Computed values

According to r²SCAN+U, MnFe₄F₁₅ in C2, monoclinic has a largest altermagnetic band splitting of 0.26 eV and an average altermagnetic spin splitting of 0.100 eV.

At the r²SCAN+rVV10 level, Ag₃FeI₆ in R3̄, rhombohedral shows a formation energy of -0.2 eV per atom.

At the PBE level, CePt2Sn2 in P4/nmm shows a magnetic moment per atom of 0.0 μ_B/atom.

At the r²SCAN+D4 level, LiOH·2H₂O in P4mm, tetragonal shows a magnetic moment per atom of 0.0 μ_B/atom.

At the PBE level, Li₂B₄O₇ in C2, monoclinic shows a theoretical Eg^dir of 7.38 eV. As measured, Li2B4O7 (I41cd) has an optical gap of 7.3 eV (absorption edge).

At the r²SCAN+rVV10 level, CeOBr₂ in P6₃/mmc, hexagonal shows a volumetric mass density of 5.59 g/cm³, a decomposition energy (negative if stable) of -17 meV atom⁻¹ and an E_coh of 5.07 eV per atom.

According to r2SCAN, Na₃Hg in Fm3̄m, cubic has a volumetric mass density of 4.05 g/cm³, a decomposition energy (negative if stable) of 19 meV atom⁻¹, an E_coh of 1.05 eV per atom and an electronic DOS g(EF) of 0.42 per eV per atom. In the lab, Na3Hg (α, Na3As type, P63/mmc) shows a density of 3.56 g/cm³ (307 K, X-ray density from lattice parameters).

At the r2SCAN level, AcFe2Si2 in I4/mmm shows a volume of 18 Å³/atom.